Calculated properties

gas-phase ion-pair process e⁻ + B(CF3)Cl2 → BCl2⁺ + CF3⁻ + e⁻ by ωB97M-V//ωB97X-D3(BJ) (remark: not checked against measurements) => thermochemical onset at 0 K 9.78 eV
an intermediate of the gas-phase ligand exchange TiBr4 + Al(CH3)2Cl → TiBr3Cl + Al(CH3)2Br, singlet, with both the old and the new bonds by ωB97X-D3(BJ) => ΔS(298 K, 1 bar) relative to separated reactants -161.3 J/(mol K), sum of Hirshfeld charges on the atoms of the first reactant 0.02 e
2×1 reconstruction of the Si0.5Ge0.5 (100) surface terminated with one chlorine per dimerized atom, reaction BCl3 → BCl2* + Cl* (with further changes of bonds, opening one of the surface's Si-Ge bonds), supercell area 1.22 nm², p_gas = 10 Pa by transition-state theory on rev-vdW-DF2//r2SCAN+rVV10 (remark: this method missed its lab check on sticking probabilities; one random arrangement of the alloy; other bonds change too) => log10 kr (reverse reaction, kr in s⁻¹) at 250 °C 7.2
NiAl (Pm-3m, cubic), (5 5 -1) free surface, miscut from (110), not reconstructed, second most favorable edge in PBEsol at the middle of the chemical potential range, most undercoordinated atom Ni with 7 neighbors, 0.5 Al atoms per period short of the bulk-plus-terrace count by LDA on rescaled PBEsol geometries (remark: not checked against measurements) => work function φ 4.92 eV
single interstitial Cu atom in a-Y2Si2O7, EF at midgap by r2SCAN+rVV10 on r2SCAN geometries (remark: not checked against measurements; a learned potential made the glass) => lowest-energy charge state 1 e
one Cu atom on free-standing monolayer 1H-TaS2 with one S vacancy in the upper face, where it lands from below by rev-vdW-DF2 => Cu Bader charge 0.41 e, Hirshfeld spin population of Cu, N↑ − N↓ 0.00 μB, M_tot 0 μB, d_min(Cu–S) 2.20 angstrom, d_min(Cu–Ta) 2.79 angstrom
c-C(CH2CH2)CHCHCHCHCH/Ru(10-15) by r2SCAN+rVV10//rev-vdW-DF2 (remark: the same calculation in rev-vdW-DF2 missed its lab check) => formation energy w.r.t. CH4(g) + H2(g) 5.77 eV
In-Ga-Zn oxide (amorphous, 2:1:1 metal atomic ratio), In atom (neighbours O at 2.06, 2.09, 2.13, 2.23 and 2.26 Å; nearest metal Ga at 3.04 Å; 2.41 Å from the defect) at an O vacancy (charge +1; the missing O was bonded to 3 In and 1 Zn; nearest metals In at 1.9 Å, Zn at 2.2 Å, In at 2.3 Å, In at 2.4 Å and Ga at 3.3 Å) by LAK on r2SCAN geometries (remark: a learned potential made the glass; this form is never the stable one in HSE06) => spin-up minus spin-down s-electron count in the atomic PAW sphere 0.017 electrons, on-site p spin magnetisation within the PAW radius 0.018 electrons, on-site d spin population (PAW sphere) 0.011 electrons
In-Ga-Zn oxide (amorphous, 1:1:4 metal atomic ratio), O atom (bonded to 4 Zn at 1.97 to 2.08 Å), defect-free, melt-quenched sample 1 by r2SCAN with semicore states (remark: such values missed their lab check; a learned potential made the glass) => oxygen-17 quadrupolar coupling C_Q -2.49 MHz
Al2O3/SiO2/(001) Si heterostructure, Si dangling bond (backed by two Si and one O) (charge +1; 0.9 Å into the Si from the Si/SiO2 interface at the channel's lower face; nearest its centre are Si at 0.0 Å, O at 1.6 Å and Si at 2.3 Å) in a stack by PBEsol on HSE06 geometries (remark: atoms' shifts narrowly missed their lab check; one small model of the interface) => defect-induced initial-state Si 2p binding-energy shift for one atom 3.3 Å from the defect center (higher-valued of 2 site types at that distance) 0.54 eV, initial-state shift in the 1s binding energy of one oxygen atom caused by the defect centered 3.4 Å away 0.10 eV, initial-state shift in the 1s binding energy of one oxygen atom caused by the defect centered 3.8 Å away 0.04 eV, average initial-state Si 2p BE shift due to the defect for the 6 atoms in the lower-valued of 2 groups 3.9 Å from its center 0.32 eV, defect-induced initial-state Si 2p binding-energy shift for one atom 3.9 Å from the defect center (higher-valued of 2 site types at that distance) 0.44 eV, initial-state shift in the 2p binding energy of one silicon atom caused by the defect centered 4.0 Å away -0.10 eV
wurtzite ZnO (P63mc), Sn on Zn's site next to a vacancy of Zn, charge 0 by DFT-r2SCAN => QTAIM charge of a single Zn atom 3.5 Å away from the defect centre 1.28 e, QTAIM charge of a single Zn atom 4.1 Å away from the defect centre 1.27 e, QTAIM charge of a single Zn atom 4.2 Å away from the defect centre 1.27 e, QTAIM charge of a single O atom 4.3 Å away from the defect centre -1.26 e, average Bader charge of 2 Zn atoms 4.3 Å from the defect center 1.27 e
alpha-Ti (P63/mmc), r2SCAN structure by r2SCAN + Boltzmann transport with a constant mean free path (remark: this method missed its lab check; the lattice has imaginary phonons at 295 K in one or more functionals; the bands' parts of the mean Hall coefficient nearly cancel, so unequal scattering could change even its sign) => 295 K ordinary Hall coeff. (low field, B along a, − for electrons, + for holes) -1.78 ×10⁻¹⁰ m³/C, ordinary Hall coefficient R0 in the low-field limit (T = 295 K, H ∥ c, negative for electrons) 0.232 ×10⁻¹⁰ m³/C, ordinary Hall coefficient R0 in the weak-field limit at 295 K, averaged over directions (negative for electron-like carriers) -1.11 ×10⁻¹⁰ m³/C